Simulation summary

ZrGa2-type TiAl2, -3% biaxial strain parallel to (100) | hybrid DFT (HSE06) | DOS within ~0.2 eV of EF: 0.288 states/eV per atom | strain energy per atom: 23.19 meV per atom | half-trace of the in-plane stress tensor (compression negative): -8.420 GPa